Within DFT (r2SCAN), the point defect N_O in trigonal BaBe2ZnB2O6F2 (P-3) (5.56% N) is found to have a total magnetization of the cell of 1 μ_B and a maximum local spin moment of 0.493 μ_B.
A N dopant on an O site (N$_\text{O}$) (6-fold site) in A-type Y$_2$O$_3$ (P$\bar{3}$m1) (1 in 18) was studied in DFT (r2SCAN), where its total magnetization of the cell equals 1 μ_B.
Within DFT (PBEsol), a Cr dopant on a Nb site (Cr$_\text{Nb}$) in Sr$_2$AlNbO$_6$ (Fm$\bar{3}$m) (1 in 4) is found to have a total magnetization of the cell of 1 μ_B and a maximum local spin moment of 0.921 μ_B.
Within DFT (PBEsol), an Y dopant on a Nb site (Y$_\text{Nb}$) in rhombohedral KNbO$_3$ (R3m) (1 in 7) is found to have a total magnetization of the cell of 2 μ_B and a maximum local spin moment of 0.167 μ_B.
Within DFT (r2SCAN), a neutral missing Se atom (Va$_\text{Se}$) in Mo$_3$VS$_6$Se$_2$ (P$\bar{6}$m2) (36-atom cell) is found to have a total magnetization of the cell of 5 μ_B and a maximum local spin moment of 1.704 μ_B.
Within DFT (r2SCAN), a neutral native As interstitial (As$_\text{i}$) in GaAl$_3$As$_4$ (Cm) (32-atom cell) is found to have a total magnetization of the cell of 1 μ_B and a maximum local spin moment of 0.319 μ_B.
Within MS0, P substituting for Se (site 5 of 5) in Mg3Cd3Se5Te (P3m1) (1 in 20) (remark: doubtful: the moment doesn't fit the electron count, so bands are partly filled on this k-mesh) is found to have a total magnetization of the cell of 0.560 μ_B and a maximum local spin moment of 0.165 μ_B.
A Sr dopant on a Sc site (Sr$_\text{Sc}$) in rhombohedral ScCuO$_2$ (1 in 7) was studied in WC, where its total magnetization of the cell equals 1.005 μ_B and its maximum local spin moment equals 0.122 μ_B.